Computed values

At the r2SCAN molecular dynamics level, one impact of a neutral 25 eV Xe atom on fluorinated monoclinic HfO2(-111), with 18.3 F per nm² (incident along the normal, on a line that passes 1.14 Å from F 1.0 Å above the top and 1.30 Å from Hf 0.5 Å below the top, slab at 0 K) (remark: not checked against measurements; one trajectory, not a mean) shows a count of broken slab bonds among the remaining atoms after relaxation of 0.00.

According to PBEsol ΔSCF on r2SCAN+rVV10 geometries, a Hf atom (in a molecule with no bond to the surface; bonded to 3 N and 5 C) of intact adsorbed HfCp(NMe2)3 on (101)-oriented α-cristobalite SiO2 with surface concentrations of 2.4 × 10¹⁴ OSi(CH3)3/cm² and 2.4 × 10¹⁴ OH/cm² (adsorption density 0.61 nm⁻²) (remark: not checked against measurements; one of several forms of this termination; less sure for a transition metal in a compound) has a ΔBE(Hf 4f7/2) relative to Hf bonded to 3 N and 5 C in HfCp(NMe2)3(g) of -0.74 eV.